| crystal | space group | theory | remark | me* (HSE06, heaviest direction) [mₑ] |
|---|---|---|---|---|
| monoclinic AlNbO4 | C2/m, No. 12 | hybrid DFT (HSE06) | or more | 50 |
| dolomite-type B2BaO6Ti | R-3, No. 148 | hybrid DFT (HSE06) | or more | 50 |